Calculations on the (100) surface of Hf2Ni2Al (space group P4/mbm) (3.5 Å film) with DFT-LDA (remark: doubtful: it includes the strain energy of another functional's geometry) yield a surface energy per unit area of 2.67 J/m2.

Calculations on the Hf4CN (100) surface (space group Cmmm) (15.2 Å thick film) with DFT (PBE) yield a WF of 3.58 eV.